DFT results

r2SCAN+rVV10 run on α-cristobalite SiO2(101) with 4.9 NH2 per nm², gain peak (mostly the antisymmetric C-H stretch of CH3 bonded to C) in the infrared difference spectrum (after less before, reacting groups only, field normal to the surface, 20 cm-1 line width) of the step N-H* + Hf(NEtMe)4 → N-Hf(NEtMe)3* + HNEtMe, 1.6 nm² cell (remark: such values missed their lab check in r2SCAN+rVV10; one of several forms of this termination; the product may have lower forms) finished: harmonic wavenumber = 3091 cm-1
r2SCAN+rVV10 run on otherwise hydrogen-terminated Ge(110) surface, loss peak (mostly the symmetric Si-H stretch of SiH3 bonded to Ge) in the infrared difference spectrum (after less before, reacting groups only, field normal to the surface, 20 cm-1 line width) of the step SiH3* → SiH* + H2(g) (at two bonded surface atoms (Ge-SiH3 and Ge-H)), 1.4 nm² cell (remark: the product may have lower forms) finished: harmonic wavenumber = 2195 cm-1
GGA-PBEsol run on hydroxylated monoclinic ZrO2(-111), with 4.5 bridging OH per nm², band of the bend of OH bonded to Hf and Zr (the highest in wavenumber of 3 such; one mode per cell) at the reacting site after the step O-H* + HfCl4 → O-HfCl3* + HCl, 1.3 nm² cell (remark: such values missed their lab check in r2SCAN+rVV10; the product may have lower forms) finished: harmonic wavenumber = 727 cm-1
r2SCAN+rVV10 run on clean Si0.75Ge0.25(001)-2×1, band of the antisymmetric stretch of H bonded to two Si (one mode per cell) at the reacting site after the step Si2H6(g) → Si2H5* + H* (at the two atoms of one dimer (bare Si and bare Si)), 2.4 nm² cell (remark: the product may have lower forms) finished: harmonic wavenumber = 1777 cm-1, harmonic wavenumber with D in place of H = 1272 cm-1
PBEsol at r2SCAN's lattice run on diamond cubic Si (space group Fd-3m), interstitial C, charge 0, C2v symmetry, local vibrational mode: the 2nd highest of 2, mainly a stretch of Si-C finished: harmonic wavenumber (64-site cell, one k-point) = 893 cm-1
PBEsol at r2SCAN's lattice run on zinc-blende Si0.5Ge0.5, Si self-interstitial (Si(i)), an ordered alloy, charge +2, Td symmetry, local vibrational mode: the 2nd highest of 2 found about its light atoms, mostly of atoms other than the defect's Si, 3-fold degenerate, in a phonon gap (remark: its lab check passed, but had no case like this; further local modes may be missing) finished: harmonic wavenumber (64-site cell, one k-point) = 322 cm-1
r2SCAN+rVV10 run on hydroxylated m-HfO2(-111) surface (OH coverage: 2.3 nm⁻² terminal, 2.3 nm⁻² bridging), band of the symmetric Si-C stretch of CH3 bonded to Si (one mode per cell) at the reacting site after the step O-H* + SiMe3(NMe2) → O-SiMe3* + HNMe2, 1.3 nm² cell (remark: such values missed their lab check in r2SCAN+rVV10; the product may have lower forms) finished: harmonic wavenumber = 618 cm-1, harmonic wavenumber with D in place of H = 546 cm-1
r²SCAN run on zinc-blende boron nitride, H interstitial (H(i)), charge -1, C3v symmetry, local vibrational mode: the highest of 2, mainly a stretch of B-H (remark: rough, as the stretch pulls hard on its neighbours) finished: harmonic wavenumber = 2635 cm-1, harmonic wavenumber (D in place of the defect's H) = 1906 cm-1, harmonic wavenumber (¹⁰B in place of ¹¹B at a B 1.18 Å from the defect's H) = 2639 cm-1